First-principles data

Formula, Space group, System, Method, Aluminum-27 nuclear quadrupole coupling eQV_zz/h [MHz], Voronoi spin population of the atom [electrons]
wurtzite AlN, P63mc, "B on Al's site next to Si on Al's site, charge 0, spin 1/2, about C1 symmetry, nucleus: Al with 4 N at 1.88 to 1.93 Å, 2.48 Å from the atom with the most spin", PBEsol on HSE06 geometries, -2.25, 0.064